Calculated properties

sX-LDA predicts that tetragonal Be₈CoIrAl₂ (space group P4̄m2) (at 1.5 gigapascals) (remark: doubtful: the run may have ended in a false, metastable or unconverged electronic or spin state) has a calculated band gap Eg of 0.00 eV.
r²SCAN predicts that rhombohedral Al₇As₃Sb₄ (space group R3) has a calculated band gap Eg of 1.55 eV.